| Crystal | Space group | System | Functional | Remark | Largest single-site spin moment (m_max) [Bohr magnetons] |
|---|---|---|---|---|---|
| tetragonal BaSrFe2O6 | #123 | magnetic configuration: parallel | SCAN+rVV10 | - | 3.396 |
| MnSbS2Br | C2/m | - | WC | - | 4.284 |
| trigonal MgMoF6 | #163 | +1.6% (0001) biaxial strain | HSE12s | - | 1.317 |
| UMo6S8 | R-3 | +2% biaxial strain in the (10-10) plane | PBEsol+D3(BJ)-ATM | doubtful: the result may have an error that comes from the set-up or the analysis | 2.045 |